DFT results

Task: estimate the r²SCAN+rVV10 result for Nb₄MnTe₄ (space group Ibam, No. 72).
Answer: crystallographic density Dx 6.56 g cm⁻³, ΔE vs. competing phases -1 meV atom⁻¹, energy of cohesion 4.99 eV/atom and electronic density of states at the Fermi level N(EF) 0.26 per eV per atom

Task: estimate the DFT-r2SCAN result for the (100) VNbTi₂ surface (space group Fm3̄m, No. 225).
Answer: surface formation energy 1.92 J m-2